Computed values

With DD-PBE0 on HSE06 geometries, we obtain for a Zn_Sn center in cassiterite (SnO₂) (charge +1, spin 3/2, about Cs symmetry, nucleus: Sn with 6 O at 2.03 to 2.07 Å, 4.71 Å from the atom with the most spin, mean of 2 alike) (remark: a lower, rearranged state exists; the isotropic part lacks core polarization) an isotropic ¹¹⁹Sn hyperfine coupling a of 7.31 MHz and an axial ¹¹⁹Sn hyperfine coupling b (A∥ = a + 2b) of 0.11 MHz.